| Compound | Symmetry | System | Functional | Remark | CBM effective mass [m₀] |
|---|---|---|---|---|---|
| orthorhombic MoCr2Si6 | C222 | biaxially strained by -0.5% in the (001) plane | PBE | doubtful: the gap is so narrow that the bands may be inverted | 0.65 |
| orthorhombic HfTi3O8 | Pmm2 | - | vdW-DF-cx | doubtful | 7.78 |
| orthorhombic HfGe3O8 | Immm | - | r2SCAN | - | 0.27 |
| monoclinic Mg5Se2Te3 | C2/m | - | PBE | doubtful | 0.24 |
| rhombohedral Al2PAs | R3m | - | PBEsol | - | 0.31 |
| rhombohedral SrCaO2 | R-3m | uniaxial strain ε = +1.2% along [0001] | PBE | - | 0.55 |
| monoclinic Mg2CdHgTe4 | Cm | biaxially strained by +0.75% in the (001) plane | RPBE | - | 0.11 |
| WMoS2Te2 | - | sheet | r2SCAN | - | 0.46 |
| monoclinic In8Te3Se3S2 | Pm | - | r²SCAN+D3(BJ) | - | 0.12 |
| 3R-MoSSe | R3m | +2% uniaxial strain along [11-20] | rev-vdW-DF2 | doubtful | 0.69 |
| Ca5OS4 | I4/mmm | - | LDA | - | 0.41 |
| orthorhombic ZrHf3O8 | Cmmm | +3.6% shear deformation between [001] and [100] | LDA | - | 0.80 |
| alpha-LiSiNO | - | uniaxial strain ε = -3.6% along [010] | vdW-DF-C09 | - | 0.48 |
| cubic PbZrO3 | Pm-3m | at a pressure of 5 GPa | r2SCAN | - | 0.28 |
| orthorhombic SnGeSi2O8 | Pmmm | biaxially strained by +2% in the (001) plane | PBEsol | - | 0.27 |
| monoclinic AsAl2BN4 | Pm | - | PBE | - | 0.97 |
| monoclinic Al3GaO6 | Cm | -4.5% biaxial strain parallel to (010), zero out-of-plane strain | PBE+D3(BJ) | - | 0.39 |
| NaSbSeTe | - | freestanding sheet, uniaxial strain of +2.4% parallel to the shortest primitive vector, no Poisson relaxation | PBEsol | - | 0.09 |
| monoclinic Al6PAs3Sb2 | Cm | at a pressure of 4 GPa | PBE | - | 0.34 |
| HfGeO4 | Cmmm | - | PBE | - | 0.31 |
| TaNbP2O10 | Pm | - | r2SCAN | doubtful | 6.43 |
| trigonal Cd3Zn3S4Se2 | P3m1 | biaxially strained by -3% in the (0001) plane | PBE | - | 0.11 |
| monoclinic Cd3Zn2S3Se2 | Cm | uniaxial strain ε = +2.25% along [001] | optB88-vdW | - | 0.10 |
| orthorhombic Li2Cu2NCl | Immm | - | r2SCAN | doubtful | 0.48 |
| rhombohedral Ag3SBr | R3 | at the lattice parameters of Ag3SI | vdW-DF-cx | - | 0.19 |
| monoclinic Ga2AlN3 | Cm | +4.5% biaxial strain parallel to (100), zero out-of-plane strain | PBEsol | - | 0.17 |
| orthorhombic Pb2HfSnO6 | Pmm2 | - | PBE+U | - | 0.42 |
| rhombohedral InGaO3 | R32 | biaxially strained by -2.4% in the (0001) plane | PBE | - | 0.18 |
| cubic CaTiO3 | Pm-3m | - | PBE | - | 0.56 |
| monoclinic Ga5P2As2Sb | Cm | +2% biaxial strain parallel to (001), zero out-of-plane strain | PBEsol | doubtful: the gap is so narrow that the bands may be inverted | 0.03 |
| tetragonal CaSrSn2O6 | P4/mmm | at a pressure of 3 GPa | AM05 | - | 0.19 |
| rhombohedral MgNiO2 | R-3m | biaxially strained by +2.4% in the (0001) plane | PBEsol | - | 1.82 |